First-principles data

Task: estimate the PBEsol on HSE06 geometries result for Hf on La's site next to interstitial O in hexagonal La2O3 [P-3m1] (charge +2, spin 1/2, about C1 symmetry, nucleus: La with 7 O at 2.32 to 2.73 Å, 2.65 Å from the atom with the most spin) (remark: the isotropic part lacks core polarization).
Answer: A_iso(¹³⁹La) -1.77 MHz and b(¹³⁹La) (A∥ = a_iso + 2b) 18.5 MHz

Q: What does r2SCAN on HSE06 geometries give for C on O's site next to La on Hf's site in HfZrO4 [Pc] (polar orthorhombic phase, Hf and Zr in alternate (001) planes, charge 0, spin 1/2, on the O site with 2 Hf and 2 Zr at a mean 2.19 Å, about C1 symmetry, nucleus: La with 7 O at 2.29 to 2.79 Å and 1 C at 2.58 Å, part of the defect, 2.58 Å from the atom with the most spin) (remark: this charge is never the stable one; the isotropic part lacks core polarization)?
A: The A_iso(¹³⁹La) is -22.3 MHz and the b(¹³⁹La) (A∥ = a_iso + 2b) is 7.69 MHz.

Q: What does r2SCAN on HSE06 geometries give for a lanthanum atom occupying a zirconium lattice site (La(Zr)) in O4 Si1 Zr1 [I41/amd, No. 141] (charge +1, spin 1, about C1 symmetry, nucleus: La with 8 O at 2.30 to 2.60 Å, part of the defect, 4.86 Å from the atom with the most spin) (remark: the defect's images may have set the spin's place; the isotropic part lacks core polarization)?
A: The A_iso(¹³⁹La) is 5.48 MHz and the b(¹³⁹La) (A∥ = a_iso + 2b) is 9.32 MHz.